| formula | space group | method | superconducting Tc within the isotropic approximation to Eliashberg theory [K] | measured |
|---|---|---|---|---|
| cubic Laves phase CaRh2 | - | isotropic Eliashberg theory in PBEsol | 16.2 | superconducting temperature 6.4 K (C15) |
| tetragonal Rh2H3 | P-4m2, No. 115 | isotropic Eliashberg theory in PBEsol | 0.9 | - |
| tetragonal NaAgIn4Bi | P4/mmm, No. 123 | isotropic Eliashberg theory in PBEsol | 3.3 | - |
| tetragonal NaIn2Sn | P4/mmm, No. 123 | isotropic Eliashberg theory in PBEsol | 2.2 | - |
| hexagonal BaAlSi | P6_3/mmc, No. 194 | isotropic Eliashberg theory in PBEsol | 2.1 | - |
| rhombohedral BiTa2S4 | R-3m, No. 166 | isotropic Eliashberg theory in PBEsol | 3.0 | - |
| cubic Zr3Ge | Pm-3n, No. 223 | isotropic Eliashberg theory in PBEsol | 11.3 | Zr3Ge (tP32 (Ti3P), P42/n): superconducting temperature 0.4 K |
| Ta2V3Os | R-3m | isotropic Eliashberg theory in PBEsol | 0.3 | - |